Calculated properties

compound	space group	system	theory	mean radial displacement of the defect's first coordination shell (positive outward) [Å]	largest displacement of a host atom [Å]
In₂Al₅P₃As₄	P1	neutral point defect Vac_In (next to 1 As and 3 P), 42 atoms/cell	PBEsol	-0.306	0.404